First-principles data

Task: estimate the rev-vdW-DF2 result for monoclinic PdPtSe2S2 (space group #12).
Answer: energy of mixing from PtPdS4 and PtPdSe4 in the C2/m structure -0.904 meV/atom